First-principles data

CuCoB₂O₅ in P-1 by r²SCAN+U → volume per atom 9.9 Å³ per atom
CdZnSnBiSbTe in P3m1 by r²SCAN+rVV10 → volume per atom 33.2 Å³ per atom
Ti₃MoN₅ in P-6m2 by r²SCAN → volume per atom 10.5 Å³ per atom
MoAu₃P₂ in P3 by r²SCAN+rVV10 → volume per atom 16.8 Å³ per atom